Computed values

RhIr3Si2 (rhodium iridium silicide) in P21/m, no. 11, (2 1 0) face
functional: r2SCAN
surface energy: 2.05 J/m2

Ni5ZnTe2 (nickel zinc telluride) in I4/mmm, no. 139
functional: r2SCAN
formation energy: -0.18 eV/atom

TaPt5Si (tantalum platinum silicide) in P4/mmm, no. 123
functional: r2SCAN
density: 18.09 g/cm³
cohesive energy: 6.60 eV/atom
states at Fermi level: 0.61 per eV per atom

Cu4Hf7S16 in R-3m
functional: r2SCAN
volume: 20.6 Å³/atom

YSc2Ru5Si (yttrium scandium ruthenium silicide) in R-3m, no. 166
functional: r2SCAN
remark: the magnetic order is undecided
net magnetic moment: 0.00 μB/atom

intermetallic HfTa3 in Fm-3m, no. 225
functional: r²SCAN+rVV10
volume: 18.7 Å³/atom

Lu6Zr13N20 (lutetium zirconium nitride) in R-3m, no. 166, (0001) face
functional: r2SCAN
work function: 6.64 eV

BaPb3Co5Mn3F24 (0 0 1) surface in P1, no. 1
functional: r2SCAN
remark: may be polar
surface energy: 0.42 J/m2

Tl2CaSe2 (thallium calcium selenide) in R-3m, no. 166
functional: rev-vdW-DF2
volume: 30.2 Å³/atom

Y15Ge32 (yttrium germanide) in P321, no. 150
functional: r2SCAN
net magnetic moment: 0.00 μB/atom

V3O (vanadium oxide) in P21/m, no. 11
functional: r2SCAN
volume: 11.3 Å³/atom

CeTh3O8 in Pm-3m
functional: r2SCAN
shear modulus: 88 GPa
Young's modulus: 230 GPa